Simulation summary

The (100) facet of umangite (Cu3Se2) (film thickness 9.4 Å) was studied in GGA-PBEsol, where its mean nearest-neighbor separation equals 2.338 angstrom, its geometric slab thickness excluding atomic radii equals 9.133 angstrom and its min. internuclear distance equals 2.296 angstrom.
Within GGA-PBE, Sc3In2N5(100) surface in C2/m, #12 (film thickness 9.2 Å) (remark: doubtful: it includes the strain energy of another functional's geometry) is found to have a surface energy γ of 2.18 J/m^2.